{"formula": "cubic RhIrAl2", "sg": "Fm-3m", "xc": "r²SCAN", "formation energy [eV per atom]": -1.11}
{"formula": "orthorhombic barium disulfide", "sg": "Cmce", "xc": "HSE", "computed minimum direct energy gap [eV]": 3.08}
{"formula": "orthorhombic SBT", "sg": "Cmc21", "xc": "HSE", "formation energy [eV per atom]": -2.42}
{"formula": "cubic platinum digermanide", "sg": "Fm-3m", "xc": "G0W0 from r2SCAN", "excited-electron lifetime at 2 eV from one-shot GW [fs]": 8.4, "G0W0 electron inelastic scattering length at 2 eV [nm]": 7.1, "G0W0 electron inelastic scattering length at 5 eV [nm]": 2.8, "τ_h at 2 eV (G₀W₀) [fs]": 11.4, "hot-hole inelastic mean free path λ_h at 2 eV from one-shot GW [nm]": 8.4}
{"formula": "orthorhombic Hf3AlN", "sg": "Cmcm", "xc": "r²SCAN", "width of the energy window where the principal components of Re ε differ in sign [eV]": 0.00, "C* (CIE L*C*h)": 3, "CIE L*": 75, "a* (CIE 1976 L*a*b*)": 0.00, "color coordinate b*": 3, "lowest principal plasma energy [eV]": 1.86}
{"formula": "monoclinic Mn5Ti3Ge2O20", "sg": "P2/m", "xc": "r2SCAN+U", "remark": "the magnetic order is undecided", "magnetisation μ_0M [T]": 0.12, "energy of the lowest non-ferromagnetic order relative to the ferromagnetic state [meV per magnetic atom]": -15}
{"formula": "hexagonal Ca3Mg6Si5", "sg": "P63/m", "case": "(11-20) facet", "xc": "r²SCAN", "valence band maximum below the vacuum level [eV]": 2.59}
{"formula": "orthorhombic NaMgPdAgSb2", "sg": "Pmm2", "xc": "r2SCAN+rVV10", "formation energy [eV per atom]": -0.37}
{"formula": "monoclinic CsMoBr4", "sg": "P21/c", "xc": "HSE", "computed band gap [eV]": 3.32}
{"formula": "α-GeTe", "sg": "R3m", "case": "temperature: 600, bands: hse06, carriers: electrons, doping: 19", "xc": "perturbation theory (r2SCAN)", "ε_∞ used in AMSET": 36.9}
{"formula": "Zr2CS2", "sg": "P-3m1", "xc": "r2SCAN+rVV10", "shear modulus of elasticity [GPa]": 28, "Young's modulus of elasticity [GPa]": 72}
{"formula": "orthorhombic BeSiB2O6", "sg": "Fdd2", "case": "temperature: 300, grain: 20", "xc": "r²SCAN", "r2SCAN Boltzmann-transport lattice thermal conductivity κ_l along the best-conducting direction at 300 K [W/(m·K)]": 48.35, "mean κ_lat at 300 K with no phonon–isotope scattering (r2SCAN phonon BTE) [W/(m·K)]": 45.36, "four-phonon contribution to the total scattering rate of heat-carrying phonons at 300 K (BTE, r2SCAN) [%]": 2.5, "phonon mean-free-path at a normalised accumulated thermal conductivity of 0.5 at 300 K (Peierls–Boltzmann equation, r²SCAN) [nm]": 98.1, "lattice thermal conductivity κ_a at 300 K from r2SCAN BTE calculations [W/(m·K)]": 41.52, "lattice thermal conductivity along the b axis at 300 K (BTE, r2SCAN) [W/(m·K)]": 48.35}